Relaxed structures from a DFT study of Si2H6 adsorbed on Rh(111) precovered with 1.3 acac per nm²

They can include metastable forms and reference structures, such as a clean host or a free molecule. Learned potentials proposed many of the starting structures, and made any amorphous part.

A slab (C10H20O4Rh100Si2), relaxed in rev-vdW-DF2 with the first 50 atoms held:
136
Lattice="13.4753 0 0 -6.7377 11.67 0 0 0 27.5" pbc="T T F"
Rh 0 1.556 6
Rh 2.695 1.556 6
Rh 5.39 1.556 6
Rh 8.085 1.556 6
Rh 10.78 1.556 6
Rh -1.347 3.89 6
Rh 1.348 3.89 6
Rh 4.043 3.89 6
Rh 6.738 3.89 6
Rh 9.433 3.89 6
Rh -2.695 6.224 6
Rh 0 6.224 6
Rh 2.695 6.224 6
Rh 5.39 6.224 6
Rh 8.085 6.224 6
Rh -4.043 8.558 6
Rh -1.347 8.558 6
Rh 1.348 8.558 6
Rh 4.043 8.558 6
Rh 6.738 8.558 6
Rh -5.39 10.892 6
Rh -2.695 10.892 6
Rh 0 10.892 6
Rh 2.695 10.892 6
Rh 5.39 10.892 6
Rh 1.348 0.778 8.2
Rh 4.043 0.778 8.2
Rh 6.738 0.778 8.2
Rh 9.433 0.778 8.2
Rh 12.128 0.778 8.2
Rh 0 3.112 8.2
Rh 2.695 3.112 8.2
Rh 5.39 3.112 8.2
Rh 8.085 3.112 8.2
Rh 10.78 3.112 8.2
Rh -1.347 5.446 8.2
Rh 1.348 5.446 8.2
Rh 4.043 5.446 8.2
Rh 6.738 5.446 8.2
Rh 9.433 5.446 8.2
Rh -2.695 7.78 8.2
Rh 0 7.78 8.2
Rh 2.695 7.78 8.2
Rh 5.39 7.78 8.2
Rh 8.085 7.78 8.2
Rh -4.043 10.114 8.2
Rh -1.347 10.114 8.2
Rh 1.348 10.114 8.2
Rh 4.043 10.114 8.2
Rh 6.738 10.114 8.2
Rh 8.074 0.01 10.346
Rh 1.339 2.331 10.349
Rh 4.043 2.34 10.347
Rh -0.004 4.663 10.348
Rh -1.351 6.997 10.342
Rh -2.699 9.33 10.347
Rh 10.786 0.002 10.402
Rh 6.74 2.337 10.35
Rh 9.438 2.334 10.376
Rh 12.109 2.314 10.364
Rh 2.694 4.681 10.354
Rh 5.398 4.681 10.356
Rh 8.107 4.667 10.414
Rh 10.78 4.659 10.354
Rh 1.322 6.996 10.4
Rh 4.043 7.005 10.364
Rh 6.747 7.008 10.386
Rh 9.431 6.975 10.386
Rh 0.007 9.339 10.354
Rh 2.708 9.335 10.369
Rh 5.405 9.32 10.418
Rh 8.08 9.329 10.362
Rh -6.716 11.66 10.385
Rh -4.046 11.666 10.352
Rh -1.375 11.657 10.402
Rh 0.015 1.612 12.539
Rh 2.708 1.619 12.51
Rh 5.373 1.586 12.522
Rh 8.042 1.582 12.533
Rh -1.32 3.88 12.534
Rh 1.371 3.896 12.513
Rh 4.046 3.893 12.524
Rh 6.713 3.883 12.522
Rh 5.382 6.202 12.546
Rh -2.666 6.292 12.524
Rh -4.021 8.565 12.516
Rh -1.323 8.604 12.499
Rh 1.317 8.553 12.531
Rh 10.779 1.589 12.604
Rh -0.016 6.232 12.609
Rh 2.656 6.208 12.563
Rh 8.1 6.223 12.571
Rh -2.719 10.917 12.605
Rh -0.043 10.892 12.559
Rh 2.646 10.893 12.595
Rh 5.409 10.895 12.612
Rh -5.367 10.963 12.581
Rh 9.448 3.884 12.7
Rh 4.027 8.547 12.668
Rh 6.785 8.544 12.762
H 13.375 0.089 13.574
H 4.005 6.987 13.57
H 1.327 11.647 13.557
O -1.448 5.922 14.252
Si 4.005 10.199 14.296
O -4.105 10.567 14.275
C -1.662 4.567 14.485
C -4.275 9.203 14.488
O 10.543 1.877 14.638
C 10.355 4.281 14.634
O 8.02 6.465 14.62
C 7.754 8.858 14.688
C 9.822 2.965 14.841
C 7.293 7.519 14.914
H 9.762 5.107 15.049
H 0.335 4.213 15.228
H -2.242 8.897 15.154
H 7.172 9.652 15.176
H 7.976 1.936 15.293
H -0.826 2.882 15.546
C -0.706 3.972 15.494
H 5.564 6.365 15.478
H -3.349 7.544 15.527
C -3.267 8.636 15.463
H 7.944 3.701 15.634
C 8.564 2.795 15.655
C 6.121 7.25 15.819
H 5.438 8.105 15.888
H -0.918 4.405 16.489
H -3.447 9.074 16.462
Si 3.888 10.736 16.592
H 8.855 2.583 16.7
H 6.519 7.033 16.827
H 2.586 11.412 16.856
H 5.027 11.639 16.932
H 3.978 9.499 17.425

A slab (C10H20O4Rh100Si2), relaxed in rev-vdW-DF2 with the first 50 atoms held:
136
Lattice="13.4753 0 0 -6.7377 11.67 0 0 0 27.5" pbc="T T F"
Rh 0 1.556 6
Rh 2.695 1.556 6
Rh 5.39 1.556 6
Rh 8.085 1.556 6
Rh 10.78 1.556 6
Rh -1.347 3.89 6
Rh 1.348 3.89 6
Rh 4.043 3.89 6
Rh 6.738 3.89 6
Rh 9.433 3.89 6
Rh -2.695 6.224 6
Rh 0 6.224 6
Rh 2.695 6.224 6
Rh 5.39 6.224 6
Rh 8.085 6.224 6
Rh -4.043 8.558 6
Rh -1.347 8.558 6
Rh 1.348 8.558 6
Rh 4.043 8.558 6
Rh 6.738 8.558 6
Rh -5.39 10.892 6
Rh -2.695 10.892 6
Rh 0 10.892 6
Rh 2.695 10.892 6
Rh 5.39 10.892 6
Rh 1.348 0.778 8.2
Rh 4.043 0.778 8.2
Rh 6.738 0.778 8.2
Rh 9.433 0.778 8.2
Rh 12.128 0.778 8.2
Rh 0 3.112 8.2
Rh 2.695 3.112 8.2
Rh 5.39 3.112 8.2
Rh 8.085 3.112 8.2
Rh 10.78 3.112 8.2
Rh -1.347 5.446 8.2
Rh 1.348 5.446 8.2
Rh 4.043 5.446 8.2
Rh 6.738 5.446 8.2
Rh 9.433 5.446 8.2
Rh -2.695 7.78 8.2
Rh 0 7.78 8.2
Rh 2.695 7.78 8.2
Rh 5.39 7.78 8.2
Rh 8.085 7.78 8.2
Rh -4.043 10.114 8.2
Rh -1.347 10.114 8.2
Rh 1.348 10.114 8.2
Rh 4.043 10.114 8.2
Rh 6.738 10.114 8.2
Rh 1.341 2.334 10.346
Rh -1.349 7.007 10.348
Rh 10.797 0.011 10.385
Rh 4.047 2.335 10.35
Rh 6.745 2.332 10.353
Rh 9.433 2.333 10.371
Rh 12.109 2.319 10.368
Rh -0.006 4.668 10.355
Rh 2.691 4.678 10.354
Rh 5.4 4.676 10.35
Rh 8.108 4.669 10.416
Rh 10.782 4.661 10.357
Rh 1.322 6.982 10.39
Rh 4.037 7.015 10.357
Rh 6.75 7.003 10.373
Rh 9.429 6.978 10.396
Rh -2.692 9.332 10.357
Rh 0.007 9.345 10.372
Rh 2.69 9.338 10.374
Rh 5.406 9.322 10.397
Rh 8.088 9.327 10.354
Rh -6.724 11.653 10.386
Rh -4.041 11.665 10.352
Rh -1.379 11.662 10.393
Rh 1.355 11.662 10.377
Rh 0.008 1.581 12.513
Rh 2.692 1.619 12.507
Rh 8.065 1.588 12.516
Rh 1.364 3.882 12.51
Rh 4.043 3.905 12.523
Rh 6.713 3.888 12.522
Rh 5.361 6.213 12.509
Rh -2.675 6.288 12.533
Rh -4.033 8.571 12.539
Rh -1.356 8.584 12.508
Rh 5.427 10.905 12.537
Rh 5.381 1.613 12.55
Rh 10.785 1.568 12.601
Rh -1.321 3.877 12.552
Rh -0.038 6.212 12.64
Rh 2.705 6.208 12.552
Rh 8.091 6.226 12.579
Rh 1.343 8.543 12.637
Rh 4.067 8.529 12.552
Rh -2.746 10.909 12.634
Rh -0.031 10.926 12.636
Rh 2.704 10.913 12.635
Rh -5.39 10.97 12.556
Rh 9.445 3.885 12.689
Rh 6.753 8.554 12.719
H 5.392 0.045 13.588
H 1.366 7.017 13.595
H 4.082 10.166 13.555
O -1.512 5.921 14.286
Si 1.31 10.124 14.305
O -4.226 10.591 14.282
C -1.715 4.564 14.502
C -4.398 9.229 14.501
O 10.501 1.862 14.62
C 10.303 4.267 14.639
O 7.88 6.501 14.611
C 7.628 8.898 14.667
C 9.778 2.945 14.825
C 7.128 7.565 14.832
H 9.704 5.085 15.061
H 7.033 9.7 15.125
H 7.918 1.914 15.206
H 5.308 6.465 15.201
H -2.381 8.922 15.215
H 0.279 4.222 15.262
C -0.762 3.97 15.517
C -3.413 8.665 15.502
C 8.505 2.755 15.612
H -0.873 2.879 15.561
H 7.888 3.664 15.615
C 5.867 7.318 15.621
H -3.501 7.574 15.567
H 5.214 8.201 15.647
H -0.989 4.395 16.512
H -3.617 9.107 16.495
Si 1.415 10.009 16.65
H 8.777 2.499 16.652
H 6.154 7.05 16.653
H 2.7 9.352 17.034
H 0.265 9.198 17.148
H 1.355 11.38 17.236
